r²SCAN gives a Sn-on-Al substitution in SrAl2Te4 [Cccm, no. 66] (substitution level 1/8) a unit-cell parameter a of 6.866 Å, a cell parameter along the b axis of 11.83 Å, a c of 11.90 Å, an average of the 4 shortest interatomic distances from the doping site of 2.906 Å and a per-atom volume change ΔV/V0 of 1.391 %.